Crystal  Space group  Functional  Result
yttrium oxyorthogermanate  #14  r2SCAN meta-GGA  mean vibrational wavenumber of the Y sublattice 193 cm⁻¹; mean vibrational wavenumber of the Ge sublattice 301 cm⁻¹; mean vibrational wavenumber of the O sublattice 438 cm⁻¹
In(NO3)3  Cc  r2SCAN meta-GGA  mean vibrational wavenumber of the In sublattice 148 cm⁻¹; mean vibrational wavenumber of the N sublattice 936 cm⁻¹; mean vibrational wavenumber of the O sublattice 487 cm⁻¹
rhombohedral lanthanum oxide fluoride  -  r2SCAN meta-GGA  mean vibrational wavenumber of the La sublattice 145 cm⁻¹; mean vibrational wavenumber of the O sublattice 363 cm⁻¹; mean vibrational wavenumber of the F sublattice 250 cm⁻¹
La2CuS4  #14  r2SCAN meta-GGA  mean vibrational wavenumber of the La sublattice 106 cm⁻¹; mean vibrational wavenumber of the Cu sublattice 126 cm⁻¹; mean vibrational wavenumber of the S sublattice 227 cm⁻¹
AlPSe4  I222  r2SCAN+rVV10  mean vibrational wavenumber of the Al sublattice 310 cm⁻¹; mean vibrational wavenumber of the P sublattice 376 cm⁻¹; mean vibrational wavenumber of the Se sublattice 135 cm⁻¹
AgCuIn2Te2Se2  #5  r2SCAN+rVV10  mean vibrational wavenumber of the Ag sublattice 78 cm⁻¹; mean vibrational wavenumber of the Cu sublattice 116 cm⁻¹; mean vibrational wavenumber of the In sublattice 117 cm⁻¹; mean vibrational wavenumber of the Te sublattice 114 cm⁻¹; mean vibrational wavenumber of the Se sublattice 146 cm⁻¹
double perovskite Cs2KAgF6  -  r2SCAN meta-GGA  mean vibrational wavenumber of the Cs sublattice 55 cm⁻¹; mean vibrational wavenumber of the K sublattice 165 cm⁻¹; mean vibrational wavenumber of the Ag sublattice 197 cm⁻¹; mean vibrational wavenumber of the F sublattice 220 cm⁻¹
ordered Sn0.5Ge0.5Se2  #112  r2SCAN+rVV10  mean vibrational wavenumber of the Sn sublattice 140 cm⁻¹; mean vibrational wavenumber of the Ge sublattice 202 cm⁻¹; mean vibrational wavenumber of the Se sublattice 135 cm⁻¹
C14 MoBe2  P63/mmc  r2SCAN meta-GGA  mean vibrational wavenumber of the Mo sublattice 214 cm⁻¹; mean vibrational wavenumber of the Be sublattice 516 cm⁻¹
BaSr2In6O12  #174  r2SCAN meta-GGA  mean vibrational wavenumber of the Ba sublattice 96 cm⁻¹; mean vibrational wavenumber of the Sr sublattice 163 cm⁻¹; mean vibrational wavenumber of the In sublattice 171 cm⁻¹; mean vibrational wavenumber of the O sublattice 389 cm⁻¹
LiYSiO4  #14  r2SCAN meta-GGA  mean vibrational wavenumber of the Li sublattice 391 cm⁻¹; mean vibrational wavenumber of the Y sublattice 197 cm⁻¹; mean vibrational wavenumber of the Si sublattice 590 cm⁻¹; mean vibrational wavenumber of the O sublattice 483 cm⁻¹
Sr3Ga2N4  #52  r2SCAN meta-GGA  mean vibrational wavenumber of the Sr sublattice 132 cm⁻¹; mean vibrational wavenumber of the Ga sublattice 224 cm⁻¹; mean vibrational wavenumber of the N sublattice 426 cm⁻¹